crystal, symmetry, case, method, result
MgIr₃Si₇, No. 167, "neutral iridium-site vacancy, Ir-rich growth conditions", DFT (r2SCAN), formation energy before relaxation 4.57 eV; ΔM_net 0.0 μ_B
Ca₂CuFeO₃S, No. 129, "neutral iron-site vacancy, Fe-rich growth conditions", DFT (r2SCAN), formation energy before relaxation 6.42 eV
magnesium orthotellurate (Mg₃TeO₆), No. 148, "neutral tellurium-site vacancy, Wyckoff position 3a at (0, 0, 0), Te-rich limit", DFT (r2SCAN), formation energy before relaxation 14.66 eV; ΔM_net 2 μ_B
GaAlSb2, I-42d, "neutral Sb vacancy, Sb-rich", r2SCAN+rVV10, formation energy before relaxation 4.19 eV
TiAu2, I4/mmm, "neutral Au vacancy, Au-rich", DFT (r2SCAN), formation energy before relaxation 1.77 eV; ΔM_net 0.2 μ_B
Ba₃W₂O₉, No. 167, "neutral oxygen-site vacancy, 18e site (0.85, 0, 0.25), under O-rich conditions", DFT (r2SCAN), formation energy before relaxation 5.33 eV; ΔM_net 0.0 μ_B
Na₄PuO₄(OH)₃·2H₂O, No. 2, "neutral sodium-site vacancy, under Na-rich conditions, 2i site with fractional coordinates 0.45, 0.16, 0.92", DFT (r2SCAN), formation energy before relaxation 5.40 eV
Rb₆Si₁₀O₂₃, No. 38, "neutral rubidium-site vacancy, rubidium-rich environment, lattice site 4d at (x, y, z) = (0, 0.12, 0.64)", DFT (r2SCAN), formation energy before relaxation 5.53 eV; ΔM_net 1 μ_B
barium hexafluorohafnate (BaHfF₆), No. 67, "neutral barium-site vacancy, Ba-rich growth conditions", DFT (r2SCAN), formation energy before relaxation 15.85 eV; ΔM_net 2 μ_B
LuNi2 Laves phase, Fd-3m, "neutral Lu vacancy, Lu-rich", DFT (r2SCAN), formation energy before relaxation 2.92 eV; ΔM_net 0.0 μ_B
titanite-type CaAlTaO₅, -, "neutral aluminum-site vacancy, Al-rich growth conditions", DFT (r2SCAN), formation energy before relaxation 13.83 eV; ΔM_net 1 μ_B
LaCuOTe, P4/nmm, "neutral Cu vacancy, Cu-rich", DFT (r2SCAN), formation energy before relaxation -0.09 eV
Hf₃Cu₄Ge₂, No. 189, "neutral hafnium-site vacancy, Hf-rich growth conditions", DFT (r2SCAN), formation energy before relaxation 3.05 eV; ΔM_net 0.0 μ_B
ScP3O9, Cc, "neutral P vacancy, site 4a at 0.25 0.31 0.26, P-rich", DFT (r2SCAN), formation energy before relaxation 16.12 eV; ΔM_net 1 μ_B
orthorhombic lanthanum yttriate, No. 62, "neutral yttrium-site vacancy, Y-rich growth conditions", DFT (r2SCAN), formation energy before relaxation 15.55 eV; ΔM_net 1 μ_B
In₈As₇P, No. 216, "neutral arsenic-site vacancy, Wyckoff position 4a at (0, 0, 0), As-rich limit", r2SCAN+rVV10, formation energy before relaxation 2.71 eV; ΔM_net 0.9 μ_B